First-principles data

r2SCAN run on FeCo₂Ga (Fm-3m), point defect Sc_{Fe}, substituted fraction x = 1/8 (remark: doubtful: it includes the strain energy of another functional's geometry) finished: substitution energy = 0.02 eV
PET-MAD-S 1.6 (machine-learned potential) run on rock-salt TiC, point defect Ge_{Ti}, substituted fraction x = 1/16 finished: substitution energy = 5.54 eV
r2SCAN run on NbMoCoAl9 (P312), Zn substituting for Al (site 3 of 4), 1 in 27 finished: substitution energy = 0.74 eV
HSE06 run on TiPd₂ (I4/mmm), point defect Sn_{Ti}, substituted fraction x = 1/9 finished: substitution energy = 0.30 eV
PET-OMat-S (machine-learned potential) run on WC-type NbN (P-6m2), Sb substituting for Nb, 1 in 18 finished: substitution energy = 5.47 eV
HSE06 run on ordered In₀.₅Ga₀.₅AlO₃ (R3m), point defect Zn_{Ga}, substituted fraction x = 1/4 finished: substitution energy = 3.17 eV
r2SCAN run on TaCo₂Al (Fm-3m), point defect Pd_{Ta}, substituted fraction x = 1/8 (remark: doubtful) finished: substitution energy = 1.72 eV
PBEsol run on MoAl12 (Im-3), V substituting for Mo, 1 in 4 (remark: doubtful) finished: substitution energy = 0.53 eV
SevenNet-0 (machine-learned potential) run on Zn2SSe (Pm), Cl substituting for S (site 1 of 3), 1 in 6 finished: substitution energy = 0.09 eV
r2SCAN+rVV10 run on KHgC₂N₂I (Cmcm), point defect Sr_{K}, substituted fraction x = 1/6 (remark: doubtful) finished: substitution energy = -0.44 eV
LDA run on Sc₃Bi₂Se (C2/m), point defect Pb_{Bi} (site 2 of 3), substituted fraction x = 1/12 (remark: doubtful: it includes the strain energy of another functional's geometry) finished: substitution energy = 0.47 eV
HSE06 run on Cs2WSBr5 (I4mm), As substituting for S, 1 in 4 (remark: doubtful: it includes the strain energy of another functional's geometry) finished: substitution energy = 1.38 eV
PBEsol run on TiRu₂NiAl₂ (P4mm), point defect Ga_{Al} (next to 5 Al, 4 Ni, 4 Ru and 1 Ti), substituted fraction x = 1/8 finished: substitution energy = 0.47 eV
OFR2 run on YRuGa₃ (Pm-3m), point defect Pb_{Ga} (14-fold site), substituted fraction x = 1/18 (remark: doubtful: it includes the strain energy of another functional's geometry) finished: substitution energy = 0.01 eV
r2SCAN+rVV10 run on ordered Si₀.₅Ge₀.₅ (Pmm2), point defect Co_{Si} (site 3 of 5), substituted fraction x = 1/16 finished: substitution energy = 1.79 eV
r2SCAN run on Y₂IrGa₃ (P6₃/mmc), point defect Al_{Ga}, substituted fraction x = 1/18 finished: substitution energy = -0.09 eV
PBEsol run on Ta2Nb4C3 (Cm), Mo substituting for Nb (site 4 of 4), 1 in 12 finished: substitution energy = 0.50 eV
r2SCAN run on AgInSn₂ (P4/mmm), point defect Pb_{Ag}, substituted fraction x = 1/9 finished: substitution energy = 0.26 eV
r2SCAN+rVV10 run on ordered Hf₀.₂₅Zr₀.₇₅Bi (Pmmn), point defect As_{Bi} (site 1 of 3), substituted fraction x = 1/16 finished: substitution energy = -1.36 eV
rMS-RPBEl run on L12 Fe3Pt (Pm-3m), Si substituting for Pt, 1 in 8 (remark: doubtful: it includes the strain energy of another functional's geometry) finished: substitution energy = -0.14 eV
r2SCAN run on YCd₂SbO₆ (R3), point defect P_{Sb}, substituted fraction x = 1/4 finished: substitution energy = -0.30 eV
r2SCAN run on Sc₄Zn (I4/mmm), point defect Ga_{Zn}, substituted fraction x = 1/5 finished: substitution energy = -0.66 eV
PBEsol run on SrBiO₃ (C2/c), point defect Te_{Bi} (site 2 of 2), substituted fraction x = 1/8 finished: substitution energy = -0.93 eV
PBEsol run on MgScZr₂C (P4/mmm), point defect Mn_{Mg}, substituted fraction x = 1/8 finished: substitution energy = 1.03 eV
r2SCAN+rVV10 run on CuCr₂Te₄ (I4₁/amd), point defect Fe_{Cu}, substituted fraction x = 1/4 (remark: doubtful: it includes the strain energy of another functional's geometry) finished: substitution energy = 0.69 eV
HSE06 run on ordered Cd₀.₆₂₅Zn₀.₃₇₅S₀.₈₇₅Se₀.₁₂₅ (P3m1), point defect I_{S} (site 5 of 7), substituted fraction x = 1/21 (remark: doubtful: it includes the strain energy of another functional's geometry) finished: substitution energy = 1.85 eV
r2SCAN run on In₃PAs₂ (P2₁), point defect Sn_{In} (site 2 of 3), substituted fraction x = 1/12 (remark: doubtful) finished: substitution energy = 1.22 eV
PBEsol run on Au12Ge (Im-3), Ga substituting for Au, 1 in 24 (remark: doubtful) finished: substitution energy = -0.76 eV
r2SCAN+SOC run on NbS (P-3m1), point defect Ti_{Nb}, substituted fraction x = 1/18 finished: substitution energy = -1.18 eV
MACE-MPA-0 (machine-learned potential) run on TiMnCu₄In₂ (P4/mmm), point defect Hf_{Ti}, substituted fraction x = 1/4 finished: substitution energy = -0.08 eV
BEEF-vdW run on Ag₂HgBr₂I₂ (C2), point defect Zn_{Ag} (site 1 of 2), substituted fraction x = 1/10 (remark: doubtful: it includes the strain energy of another functional's geometry) finished: substitution energy = -0.16 eV
r2SCAN run on MgPtPd₂ (P4/mmm), point defect Ni_{Pd}, substituted fraction x = 1/16 finished: substitution energy = 0.40 eV